DFT results

| Crystal | Space group | Case | Theory | Remark | Result |
|---|---|---|---|---|---|
| ZrNb3V8 | P3m1 | neutral Nb vacancy (next to 3 Nb, 12 V and 1 Zr), 36-atom cell | DFT-PBEsol | - | mean density of states in a window of roughly ±0.4 eV centred on E_F 1.256 states/eV per atom |
| Ca2RhN2 | I4/mmm | - | r2SCAN+SOC | - | mean density of states in a window of roughly ±0.4 eV centred on E_F 0.650 states/eV per atom |
| triclinic ordered PbS0.625Se0.375 | #2 | - | DFT-HSE06 | - | calculated largest gap near E_F 0.824 eV; calculated energy separation between the highest filled and lowest empty states 0.824 eV |
| Ga3AlAs2Sb2 | Pm | Zn substituting for Ga (site 3 of 3), 1 in 12 | DFT-r2SCAN | - | lattice parameter a 7.196 Å; cell parameter along the b axis 4.157 Å; cell length c 7.280 Å; average bond length at the dopant site (4 nearest neighbors) 2.534 Å; volume change per atom -0.435 % |
| monoclinic Hf1 S8 Sn2 Ta1 | #12 | Sb dopant on a Sn site, 1/4 substitution | PET-MAD-S 1.6 (machine-learned potential) | doubtful: it includes the strain energy of another functional's geometry | energy of substitution 1.21 eV |
| monoclinic Ge3 Mo1 Si3 W2 | #8 | neutral Ge vacancy defect (next to 2 Ge, 2 Mo, 3 Si and 3 W), pure-element reservoirs, 27-atom supercell | PET-OMAD-S (machine-learned potential) | - | E_f 1.60 eV |
| Hf5Sn3 | P63/mcm | Zr substituting for Hf (8-fold site), 1 in 20 | DFT-PBEsol | - | energy of substitution -0.26 eV |
| monoclinic Hf1 Pt1 Se2 Te2 | #8 | ultrathin sheet, 2L | BEEF-vdW | doubtful | ionization energy 5.16 eV |
| monoclinic Mg1 Ru5 Y6 | #12 | - | r2SCAN+rVV10 | - | mean density of states in a window of roughly ±0.4 eV centred on E_F 0.585 states/eV per atom |
| hexagonal Al1 C2 Ta2 Ti1 | #194 | Sn dopant on an Al site, 1/8 substitution | DFT-HSE06 | - | mean density of states in a window of roughly ±0.4 eV centred on E_F 0.240 states/eV per atom |
| orthorhombic Mg3 Pd1 Pt1 | #63 | (010)-oriented surface, 15.9-Å-thick slab | r2SCAN+SOC | doubtful: it includes the strain energy of another functional's geometry | surface formation energy 0.64 J/m² |
| orthorhombic Al3 As1 P1 Sb1 | #21 | N dopant on an As site, doped with 25% nitrogen | DFT (LDA) | - | calculated energy separation between the highest filled and lowest empty states 0.070 eV |
| monoclinic Ag1 Bi1 F5 | #15 | Au dopant on an Ag site, 1/4 substitution | DFT-PBEsol | - | lattice parameter a 9.255 Å; cell parameter along the b axis 7.801 Å; cell length c 7.519 Å; average bond length at the dopant site (4 nearest neighbors) 1.957 Å; volume change per atom 2.623 % |
| monoclinic F8 Si1 Sr2 | #12 | (001)-oriented surface, 4.4-Å-thick slab | DFT-r2SCAN | - | calculated band gap 7.27 eV |
| tetragonal In1 Ni5 Te1 | #123 | Se dopant on a Te site, 1/4 substitution | DFT-PBEsol | - | mean density of states in a window of roughly ±0.4 eV centred on E_F 0.612 states/eV per atom |
| rhombohedral Al1 C1 Zr2 | #166 | - | r2SCAN+SOC | - | mean density of states in a window of roughly ±0.2 eV centred on E_F 0.302 states/eV per atom; ⟨v_F⟩ 5.269 10⁵ m/s |
| monoclinic Fe3 Ni8 | #12 | - | SevenNet-0 (machine-learned potential) | - | incompressibility 170 GPa |
| HfTi3C2As2 | P3m1 | (11-20) surface, 8.0 Å film | DFT-r2SCAN | - | work function Φ 4.21 eV |
| cubic Sc1 Zn2 Zr1 | #225 | - | PET-MAD-S 1.6 (machine-learned potential) | - | mean atomic volume 18.5 Å3/atom |
| Mg2IrCu3 | R-3m | - | BLYP | - | mean density of states in a window of roughly ±0.4 eV centred on E_F 0.405 states/eV per atom |
| hexagonal ordered Li3As0.5Sb0.5 | #187 | - | DFT-PBEsol | - | E_f -0.65 eV per atom |
| monoclinic Al1 Ga1 Mg1 O4 | #12 | Cd dopant on a Ga site, 1/6 substitution | DFT-r2SCAN | - | net spin magnetic moment per cell 1 Bohr magnetons; largest atomic spin magnetic moment 0.262 Bohr magnetons |
| Zr6FeSn2 | P-62m | - | DFT-r2SCAN | - | calculated band gap 0.00 eV |
| trigonal Cs2 H6 Li1 Mn1 | #164 | - | rSCAN | - | largest atomic spin magnetic moment 2.081 Bohr magnetons |